DFT results

Formula, Case, Theory, Remark, Result
"oxygen vacancy in amorphous mixed Ga–Zn oxide, metal ratio Ga:Zn = 2:1", realization no. 8 of the 168-atom cell, HISS + transition-state theory with r2SCAN prefactors, a learned potential made the glass; not checked against measurements; corrected for the glass's own relaxation, "Ea(D) of the defect (q = +2, 100–400 °C) 1.69 eV; log10 of the diffusion prefactor in cm²/s (charge +2, 100 to 400 °C) -1.9"
interstitial H in amorphous Ga2O3, 180-atom sample no. 6, r2SCAN + transition-state theory, "a learned potential made the glass; the activation energy is too high, to judge by measurements", "Ea(D) of the defect (q = +1, 100–400 °C) 1.59 eV; log10 of the diffusion prefactor in cm²/s (charge +1, 100 to 400 °C) -1.8"
"oxygen vacancy in amorphous mixed In–Zn oxide, metal ratio In:Zn = 1:5", realization no. 6 of the 150-atom cell, HISS + transition-state theory with r2SCAN prefactors, a learned potential made the glass; not checked against measurements, "Ea(D) of the defect (q = +2, 100–400 °C) 1.34 eV; log10 of the diffusion prefactor in cm²/s (charge +2, 100 to 400 °C) -0.8"
"H_i defect in amorphous In-Ga-Zn oxide, cation ratio In:Ga:Zn = 2:1:3", realization no. 7 of the 162-atom cell, HSE06 (relaxed in HSE06) + transition-state theory with r2SCAN prefactors, "a learned potential made the glass; the activation energy is too high, to judge by measurements", "Ea(D) of the defect (q = +1, 100–400 °C) 1.24 eV; log10 of the diffusion prefactor in cm²/s (charge +1, 100 to 400 °C) -1.4"
"oxygen vacancy in amorphous mixed In–Zn oxide, metal ratio In:Zn = 5:1", realization no. 7 of the 174-atom cell, r2SCAN + transition-state theory, a learned potential made the glass; not checked against measurements; the highest saddle's energy is only estimated; corrected for the glass's own relaxation, "Ea(D) of the defect (q = +2, 100–400 °C) 0.95 eV; log10 of the diffusion prefactor in cm²/s (charge +2, 100 to 400 °C) -1.4"
O vacancy in amorphous In–Ga–Zn–O with a cation ratio In:Ga:Zn of 1:3:2, realization no. 7 of the 168-atom cell, DD-PBE0 + transition-state theory with r2SCAN prefactors, a learned potential made the glass; not checked against measurements, "Ea(D) of the defect (q = +2, 100–400 °C) 1.40 eV; log10 of the diffusion prefactor in cm²/s (charge +2, 100 to 400 °C) -1.1"
interstitial H in amorphous InGaZnO4, 168-atom sample no. 4, r2SCAN + transition-state theory, "a learned potential made the glass; the activation energy is too high, to judge by measurements", "Ea(D) of the defect (q = +1, 100–400 °C) 1.37 eV; log10 of the diffusion prefactor in cm²/s (charge +1, 100 to 400 °C) -0.2"
O vacancy in amorphous In–Ga–Zn–O with a cation ratio In:Ga:Zn of 3:2:1, realization no. 4 of the 174-atom cell, r2SCAN + transition-state theory, a learned potential made the glass; not checked against measurements; corrected for the glass's own relaxation; a lower path may be missing, "Ea(D) of the defect (q = +2, 100–400 °C) 1.44 eV; log10 of the diffusion prefactor in cm²/s (charge +2, 100 to 400 °C) -1.5"
"oxygen vacancy in amorphous mixed In–Zn oxide, metal ratio In:Zn = 1:3", realization no. 5 of the 153-atom cell, HISS + transition-state theory with r2SCAN prefactors, a learned potential made the glass; not checked against measurements, "Ea(D) of the defect (q = +2, 100–400 °C) 1.79 eV; log10 of the diffusion prefactor in cm²/s (charge +2, 100 to 400 °C) 1.8"
an O vacancy in amorphous In-Ga-Zn oxide (In:Ga:Zn = 1:3:6), 154-atom sample no. 1, HSE06 (relaxed in HSE06) + transition-state theory with r2SCAN prefactors, a learned potential made the glass; not checked against measurements, "Ea(D) of the defect (q = +2, 100–400 °C) 1.66 eV; log10 of the diffusion prefactor in cm²/s (charge +2, 100 to 400 °C) -0.4"
"H_i defect in amorphous In-Ga oxide, cation ratio In:Ga = 1:5", realization no. 5 of the 180-atom cell, DD-PBE0 + transition-state theory with r2SCAN prefactors, "a learned potential made the glass; the activation energy is too high, to judge by measurements", "Ea(D) of the defect (q = +1, 100–400 °C) 1.28 eV; log10 of the diffusion prefactor in cm²/s (charge +1, 100 to 400 °C) -1.1"
"H_i defect in amorphous In-Ga-Zn oxide, cation ratio In:Ga:Zn = 4:1:1", mean across samples, r2SCAN + transition-state theory, "a learned potential made the glass; the activation energy is too high, to judge by measurements", "Ea(D) of the defect (q = +1, 100–400 °C) 1.27 eV"